crystal & symmetry & theory & remark & result \\
\hline
NiAgCu$_{4}$ & P$\bar{3}$m1 & EAM (force field) & - & elastic tensor component C$_{44}$ 25.14 GPa; Poisson's ratio ν$_{H}$ in the Hill approximation 0.385; polycrystalline longitudinal elastic wave velocity v$_{l}$ 4.160 km s⁻¹; polycrystalline transverse sound velocity 1.796 km s⁻¹; Debye temperature Θ$_{D}$ from the average sound velocity 257.9 K \\
Rh$_{4}$Co & C2/m & PET-OMat-S (machine-learned potential) & - & elastic tensor component C$_{44}$ 114.7 GPa; Poisson's ratio ν$_{H}$ in the Hill approximation 0.240; polycrystalline longitudinal elastic wave velocity v$_{l}$ 5.781 km s⁻¹; polycrystalline transverse sound velocity 3.381 km s⁻¹; Debye temperature Θ$_{D}$ from the average sound velocity 468.3 K \\
BaSrZn$_{2}$Sn$_{2}$ & P$\bar{3}$m1 & PET-OMAD-S (machine-learned potential) & - & elastic tensor component C$_{44}$ 27.41 GPa; Poisson's ratio ν$_{H}$ in the Hill approximation 0.208; polycrystalline longitudinal elastic wave velocity v$_{l}$ 3.624 km s⁻¹; polycrystalline transverse sound velocity 2.201 km s⁻¹; Debye temperature Θ$_{D}$ from the average sound velocity 236.6 K \\
CaRhSiN & P4/nmm & MACE-MPA-0 (machine-learned potential) & - & elastic tensor component C$_{44}$ 53.45 GPa; Poisson's ratio ν$_{H}$ in the Hill approximation 0.303; polycrystalline longitudinal elastic wave velocity v$_{l}$ 5.978 km s⁻¹; polycrystalline transverse sound velocity 3.178 km s⁻¹; Debye temperature Θ$_{D}$ from the average sound velocity 421.9 K \\
Zr4GaC & P4/mcc & MACE-MPA-0 (machine-learned potential) & - & elastic tensor component C$_{44}$ 55.44 GPa; ω$_{max}$(Γ) of the simulation cell 353.5 cm^-1; Poisson's ratio ν$_{H}$ in the Hill approximation 0.347; polycrystalline longitudinal elastic wave velocity v$_{l}$ 4.860 km s⁻¹; polycrystalline transverse sound velocity 2.354 km s⁻¹; Debye temperature Θ$_{D}$ from the average sound velocity 301.7 K \\
FrAgSnCl$_{6}$ & P312 & PBEsol & - & elastic tensor component C$_{44}$ 5.77 GPa; ω$_{max}$(Γ) of the simulation cell 288.4 cm^-1; Poisson's ratio ν$_{H}$ in the Hill approximation 0.369; polycrystalline longitudinal elastic wave velocity v$_{l}$ 2.377 km s⁻¹; polycrystalline transverse sound velocity 1.084 km s⁻¹; Debye temperature Θ$_{D}$ from the average sound velocity 112.0 K \\
Hf$_{4}$CoAg & P4/mmm & r2SCAN & doubtful & elastic tensor component C$_{44}$ 77.22 GPa; Poisson's ratio ν$_{H}$ in the Hill approximation 0.286; polycrystalline longitudinal elastic wave velocity v$_{l}$ 4.030 km s⁻¹; polycrystalline transverse sound velocity 2.205 km s⁻¹; Debye temperature Θ$_{D}$ from the average sound velocity 273.7 K \\
Ca$_{2}$PbBr$_{6}$ & P$\bar{3}$1m & PET-OMat-S+D3(BJ) (machine-learned potential) & - & elastic tensor component C$_{44}$ 12.93 GPa; Poisson's ratio ν$_{H}$ in the Hill approximation 0.354; polycrystalline longitudinal elastic wave velocity v$_{l}$ 3.023 km s⁻¹; polycrystalline transverse sound velocity 1.436 km s⁻¹; Debye temperature Θ$_{D}$ from the average sound velocity 149.2 K \\
Cu$_{2}$GaAsSe$_{4}$ & I$\bar{4}$2m & PET-OMat-S (machine-learned potential) & doubtful: the cell is unstable against strain in DFT & elastic tensor component C$_{44}$ 2.99 GPa; Poisson's ratio ν$_{H}$ in the Hill approximation 0.450; polycrystalline longitudinal elastic wave velocity v$_{l}$ 3.592 km s⁻¹; polycrystalline transverse sound velocity 1.087 km s⁻¹; Debye temperature Θ$_{D}$ from the average sound velocity 128.2 K \\
Sc2NiAl & P4/mmm & SevenNet-0 (machine-learned potential) & - & elastic tensor component C$_{44}$ 32.61 GPa; Poisson's ratio ν$_{H}$ in the Hill approximation 0.357; polycrystalline longitudinal elastic wave velocity v$_{l}$ 4.954 km s⁻¹; polycrystalline transverse sound velocity 2.338 km s⁻¹; Debye temperature Θ$_{D}$ from the average sound velocity 300.8 K \\
Ag$_{2}$RuBr$_{6}$ & R$\bar{3}$ & BEEF-vdW & - & elastic tensor component C$_{44}$ 3.53 GPa; maximum atom-resolved spin moment 1.218 μ_B; Poisson's ratio ν$_{H}$ in the Hill approximation 0.318 \\
Cs$_{2}$SnCl$_{4}$Br$_{2}$ & I4/mmm & PET-MAD-S 1.6 (machine-learned potential) & - & elastic tensor component C$_{44}$ 8.22 GPa; Poisson's ratio ν$_{H}$ in the Hill approximation 0.273; polycrystalline longitudinal elastic wave velocity v$_{l}$ 2.285 km s⁻¹; polycrystalline transverse sound velocity 1.276 km s⁻¹; Debye temperature Θ$_{D}$ from the average sound velocity 131.3 K \\
CaCuZnAl & R3m & PET-OMAD-S (machine-learned potential) & - & elastic tensor component C$_{44}$ 20.01 GPa; Poisson's ratio ν$_{H}$ in the Hill approximation 0.238; polycrystalline longitudinal elastic wave velocity v$_{l}$ 4.843 km s⁻¹; polycrystalline transverse sound velocity 2.839 km s⁻¹; Debye temperature Θ$_{D}$ from the average sound velocity 347.5 K \\
Ta4AuC2As & P-6m2 & PET-OMat-S (machine-learned potential) & - & elastic tensor component C$_{44}$ 108.8 GPa; Poisson's ratio ν$_{H}$ in the Hill approximation 0.295; polycrystalline longitudinal elastic wave velocity v$_{l}$ 4.831 km s⁻¹; polycrystalline transverse sound velocity 2.604 km s⁻¹; Debye temperature Θ$_{D}$ from the average sound velocity 353.4 K \\
K$_{5}$LiAs$_{2}$ & R$\bar{3}$m & PBEsol & - & elastic tensor component C$_{44}$ 3.16 GPa; Poisson's ratio ν$_{H}$ in the Hill approximation 0.314; polycrystalline longitudinal elastic wave velocity v$_{l}$ 3.281 km s⁻¹; polycrystalline transverse sound velocity 1.709 km s⁻¹; Debye temperature Θ$_{D}$ from the average sound velocity 179.6 K; ω$_{max}$(Γ) of the simulation cell 480.3 cm^-1 \\
Al$_{2}$SnTe & I$\bar{4}$2d & HSE06 & - & elastic tensor component C$_{44}$ 32.90 GPa; Poisson's ratio ν$_{H}$ in the Hill approximation 0.262; polycrystalline longitudinal elastic wave velocity v$_{l}$ 4.459 km s⁻¹; polycrystalline transverse sound velocity 2.532 km s⁻¹; Debye temperature Θ$_{D}$ from the average sound velocity 269.0 K \\